Calculated properties

Pd on Rh(100), at 340 K and 0.001 ML/s by PBE barriers and bonds in kinetic Monte Carlo → log₁₀ of the nucleation density in islands/cm² 12.58, seed-layer fraction not covered at 1 monolayers 21.6 %
NaBH3 (R-3m) by DFT (r2SCAN) → formation energy per atom -0.35 eV per atom